[LAK on r2SCAN geometries] amorphous InGaZnO_x (In/Ga/Zn molar ratio 1/2/1), O atom (neighbours Ga at 2.02 Å (which has 5 O), Zn at 2.05 Å (4 O), In at 2.14 Å (6 O), Zn at 2.15 Å (5 O); 2.64 Å from the defect) at interstitial H (charge 0; as H on metal; nearest metals Zn at 1.8 Å, Ga at 2.2 Å, In at 3.2 Å, In at 3.3 Å and Ga at 3.3 Å) (remark: a learned potential made the glass; the structure isn't a minimum in HSE06; this form is never the stable one in HSE06): l = 0 component of the spin population in the atom's PAW augmentation sphere = 0.002 electrons, p contribution to the atom's net spin in its projector augmented-wave (PAW) sphere = 0.059 electrons
[HSE06 on r2SCAN geometries] gallium zinc oxide (amorphous, 1 Ga per 5 Zn), Zn atom (neighbours O at 1.98, 2.01 and 2.02 Å; nearest metal Zn at 2.58 Å; 1.64 Å from the defect) with the most spin in its sphere at an O vacancy (charge +1; the missing O was bonded to 4 Zn; nearest metals Zn at 1.6 Å, Zn at 2.1 Å, Zn at 2.7 Å, Zn at 2.7 Å and Ga at 3.2 Å) (remark: a learned potential made the glass; this form is never the stable one in HSE06): l = 0 component of the spin population in the atom's PAW augmentation sphere = 0.072 electrons, p contribution to the atom's net spin in its projector augmented-wave (PAW) sphere = 0.054 electrons, d-projected spin population within the atomic PAW sphere = 0.015 electrons
[LAK on r2SCAN geometries] amorphous In-Zn oxide (In:Zn = 1:5), O atom (neighbours Zn at 2.01 Å (which has 4 O), Zn at 2.02 Å (4 O), In at 2.06 Å (4 O), Zn at 2.07 Å (4 O); 2.97 Å from the defect) at an O vacancy (charge +1; the missing O was bonded to 2 In and 2 Zn; nearest metals Zn at 2.0 Å, In at 2.3 Å, Zn at 2.5 Å, In at 2.9 Å and Zn at 3.3 Å) (remark: a learned potential made the glass; it may ionize in a larger cell; this form is never the stable one in HSE06): l = 0 component of the spin population in the atom's PAW augmentation sphere = 0.009 electrons, p contribution to the atom's net spin in its projector augmented-wave (PAW) sphere = 0.064 electrons
[HSE06 on r2SCAN geometries] indium zinc oxide (amorphous, 1 In per 3 Zn), Zn atom (neighbours O at 1.94, 2.00 and 2.00 Å; nearest metal Zn at 2.84 Å; 1.94 Å from the defect) with the most spin in its sphere at an O vacancy (charge +1; the missing O was bonded to 1 In and 3 Zn; nearest metals Zn at 1.9 Å, Zn at 2.0 Å, Zn at 2.1 Å, In at 2.2 Å and Zn at 3.1 Å) (remark: a learned potential made the glass; it may ionize in a larger cell; this form is never the stable one in HSE06): l = 0 component of the spin population in the atom's PAW augmentation sphere = 0.062 electrons, p contribution to the atom's net spin in its projector augmented-wave (PAW) sphere = 0.055 electrons, d-projected spin population within the atomic PAW sphere = -0.002 electrons